Simulation summary

amorphous In-Ga-Zn oxide (In:Ga:Zn = 1:4:1), O atom (bonded to 3 Ga and 1 Zn; 3.58 Å from the defect) at interstitial H (charge +1; as a hydroxyl; nearest metals Zn at 2.5 Å, Ga at 2.5 Å, Ga at 2.6 Å, Zn at 2.6 Å and Ga at 2.7 Å)
functional: LAK on r²SCAN geometries
remark: such values missed their lab check; a learned potential made the glass
oxygen-17 quadrupolar coupling C_Q: -2.41 MHz

gaseous RuCpH(CO), name: carbonyl(cyclopentadienyl)hydridoruthenium
functional: G0W0@ωB97X-D3(BJ)//ωB97X-D3(BJ)
remark: not checked against measurements
negative of the energy of occupied level 1 relative to vacuum, counted from the highest, degenerate levels grouped: 7.7 eV
negative of the energy of occupied level 2 relative to vacuum, counted from the highest, degenerate levels grouped: 8.4 eV
negative of the energy of occupied level 3 relative to vacuum, counted from the highest, degenerate levels grouped: 8.7 eV
negative of the energy of occupied level 4 relative to vacuum, counted from the highest, degenerate levels grouped: 9.7 eV
negative of the energy of occupied level 5 relative to vacuum, counted from the highest, degenerate levels grouped: 10.3 eV
negative of the energy of occupied level 6 relative to vacuum, counted from the highest, degenerate levels grouped: 10.9 eV

B-O bond cleavage in the borosilicate glass cluster model BF2-OSi(OH)3 by HF together with HCl in aqueous solution, 3 further explicit waters, etchant at 1 mol/L, its parts already together, associative path
functional: LC-ωPBE-D3(BJ)/SMD//B3LYP-D4
remark: this method missed its lab check; rough, as its top isn't a saddle
Gibbs free energy barrier at 25 °C (largest rise from the reactants or any preceding minimum): 71.7 kJ/mol
log10(k_Eyring/s⁻¹) per bond at 25 °C with 1 mol/L pre-associated etchant: 0.2

bare β-Ga2O3 (010) surface, F atom (bonded to C; F-C 1.32 Å; one of 3 alike) of intact adsorbed hexafluoroacetylacetone (enol), coverage 0.73 per nm²
functional: r²SCAN ΔSCF on r²SCAN+rVV10 geometries
remark: not checked against measurements; the surface is metastable, as it has a lower form; at best metastable, as a reacted form is lower; a bond of the surface opens
core-level F 1s binding-energy shift relative to F bonded to C in gaseous Hhfac, a mean over 3 such atoms: -0.06 eV
initial-state part of the F 1s shift (relative to F bonded to C in gaseous Hhfac, a mean over 3 such atoms): 0.78 eV
final-state (screening) part of the F 1s shift (relative to F bonded to C in gaseous Hhfac, a mean over 3 such atoms): -0.84 eV

gaseous Pd(dmap), name: (1-dimethylamino-2-propoxo)palladium
functional: ωB97M-V//ωB97X-D3(BJ)
remark: not checked against measurements
EA_ad (rearranged anion structure): 0.76 eV

Zn2SiO4 in the amorphous state, reaction Zn-O + NH3 → Zn-NH2 + H-O of one molecule with one Zn-O bond, at one 2.07 Å bond picked as typical, with the attacked Zn bonded to 4 O, and the leaving O to 1 Si and 3 Zn at angles of 98°, 113° and 121° to the bond, at the transition state
functional: r²SCAN+rVV10
remark: a learned potential made the glass; other bonds change too
separation between the Zn under attack and the departing O: 3.52 Å
internuclear distance r between the attacked zinc and the nitrogen of the attacking molecule: 2.48 Å
distance between the attacking molecule's nitrogen and the transferring hydrogen: 1.56 Å
d(O_leaving–H_transferred): 1.06 Å

alpha-cristobalite SiO2 (101) surface, single silanol coverage 4.9 /nm², reaction O-VCl3* + H2O + H2O → O-VCl2(OH)* + HCl + H2O (co-reactant's ligand exchange; following O-H* + VCl4 → O-VCl3* + HCl; the grafted V is bonded to one O and one OH of the surface), 1.63 nm² cell
functional: HSE06-D3(BJ)//r²SCAN+rVV10 with a ωB97M-V cluster correction
remark: r2SCAN+rVV10 missed its lab check on barriers
activation energy with respect to the adsorbed reactant: 1.02 eV
TS energy vs. separated reactants: -0.53 eV
energy barrier of the reverse surface reaction, from adsorbed products: 0.08 eV
overall energy barrier including desorption (largest rise from any state to a later one): 1.54 eV

ordered Mg0.25Zn0.75Se [P-43m], arsenic atom occupying a selenium lattice site (As_Se), an ordered alloy
functional: DD-RSH-CAM
distance between As and its nearest neighbor Zn in the +1 charge state: 2.44 Å
off-centre displacement of the As atom at charge +1: 0.76 Å
distance between As and its nearest neighbor Zn in the 0 charge state: 2.44 Å
off-centre displacement of the As atom at charge 0: 0.18 Å